DFT results

Calculations on Ba2MgIn3Sn4 [P-4m2] with r²SCAN yield an optical absorption per unit volume of a small spherical particle in water between 400 and 700 nm of 12 μm²/μm³ and an optical absorption per unit volume of a small spherical particle in water between 700 and 1350 nm of 5.3 μm²/μm³. With r²SCAN, we obtain for Y5SiS5 [C2/m] an optical absorption per unit volume of a small spherical particle in water between 400 and 700 nm of 11 μm²/μm³ and an optical absorption per unit volume of a small spherical particle in water between 700 and 1350 nm of 10 μm²/μm³. With r²SCAN, we obtain for Pd8CuAl2 [C2/m] an optical absorption per unit volume of a small spherical particle in water between 400 and 700 nm of 19 μm²/μm³ and an optical absorption per unit volume of a small spherical particle in water between 700 and 1350 nm of 4.5 μm²/μm³. Calculations on CoRh2Ir [I-4m2] with r²SCAN yield an optical absorption per unit volume of a small spherical particle in water between 400 and 700 nm of 7.0 μm²/μm³ and an optical absorption per unit volume of a small spherical particle in water between 700 and 1350 nm of 2.0 μm²/μm³. With r²SCAN, we obtain for PdIn2Sn2 [I41/amd] an optical absorption per unit volume of a small spherical particle in water between 400 and 700 nm of 9.6 μm²/μm³ and an optical absorption per unit volume of a small spherical particle in water between 700 and 1350 nm of 2.6 μm²/μm³. Calculations on La3Pt2Al9 [Immm] with r²SCAN yield an optical absorption per unit volume of a small spherical particle in water between 400 and 700 nm of 14 μm²/μm³ and an optical absorption per unit volume of a small spherical particle in water between 700 and 1350 nm of 4.3 μm²/μm³. Calculations on Au3Bi4 [C2/m] with r2SCAN+rVV10 yield an optical absorption per unit volume of a small spherical particle in water between 400 and 700 nm of 9.3 μm²/μm³ and an optical absorption per unit volume of a small spherical particle in water between 700 and 1350 nm of 2.1 μm²/μm³. With r²SCAN, we obtain for La2HfPt4Ge3 [P-4m2] an optical absorption per unit volume of a small spherical particle in water between 400 and 700 nm of 14 μm²/μm³ and an optical absorption per unit volume of a small spherical particle in water between 700 and 1350 nm of 8.4 μm²/μm³.